{"formula": "WSi2", "sg": "I4/mmm", "case": "free-standing 0.44 nm diameter [001] nanowire, 9 atoms per repeat, as W3Si6", "xc": "r²SCAN", "remark": "this method missed its lab check on elements' work functions; partly reconstructed from the ideal cut; magnetic here, unlike the bulk, perhaps spuriously", "work function [eV]": 4.28}
{"formula": "TaN", "sg": "P-6m2", "case": "freestanding 1.27-nm-thick (10-10)-oriented thin film, 10-atomic-layer slab, asymmetrically terminated, topmost layer Ta", "xc": "r²SCAN", "remark": "this method missed its lab check on elements' work functions", "mean work function φ (upper and lower surfaces) [eV]": 5.47}
{"formula": "adsorbed layer of CN on Al-terminated RuAl(100)", "case": "in-plane cell area 1.07 nm²", "xc": "rev-vdW-DF2", "remark": "at best metastable in rev-vdW-DF2; may be far too high, as forms that rebuild the surface were set aside", "work function Φ at 14.9 nm⁻² [eV]": 9.21, "average QTAIM (Bader) charge per adsorbate at 14.9 nm⁻² [e]": -0.98}
{"formula": "adlayer of MoCp on Mo(111)", "case": "in-plane cell area 1.2 nm²", "xc": "rev-vdW-DF2", "work function Φ at 0.8 nm⁻² [eV]": 3.96, "average QTAIM (Bader) charge per adsorbate at 0.8 nm⁻² [e]": -0.09, "work function Φ at 1.7 nm⁻² [eV]": 3.80, "average QTAIM (Bader) charge per adsorbate at 1.7 nm⁻² [e]": -0.14, "work function Φ at 2.5 nm⁻² [eV]": 3.63, "average QTAIM (Bader) charge per adsorbate at 2.5 nm⁻² [e]": -0.38}
{"formula": "Au", "sg": "Fm-3m", "case": "free-standing 3.1 nm thick (111) film, 13 atomic layers", "xc": "r²SCAN", "remark": "this method missed its lab check on elements' work functions", "work function [eV]": 5.18}
{"formula": "I adsorbed on clean Ir(111), coverage 7.9 nm⁻²", "case": "surface area of 0.76 nm² per cell", "xc": "RPBE//r2SCAN+rVV10", "remark": "r2SCAN+rVV10 missed its lab check on level shifts", "work function [eV]": 4.27, "ΔWF vs. unmodified surface [eV]": -1.09}
{"formula": "Cu(111) with an adatom", "case": "1.37 nm² cell", "xc": "r2SCAN+rVV10", "work function [eV]": 4.63}
{"formula": "layer of F adatoms on the (100) surface of TiN with mixed N-Ti termination", "case": "in-plane cell area 1.07 nm²", "xc": "rev-vdW-DF2", "work function Φ at 7.5 nm⁻² [eV]": 6.59, "average QTAIM (Bader) charge per adsorbate at 7.5 nm⁻² [e]": -0.58, "work function Φ at 9.3 nm⁻² [eV]": 7.04, "average QTAIM (Bader) charge per adsorbate at 9.3 nm⁻² [e]": -0.56, "work function Φ at 11.2 nm⁻² [eV]": 7.45, "average QTAIM (Bader) charge per adsorbate at 11.2 nm⁻² [e]": -0.54}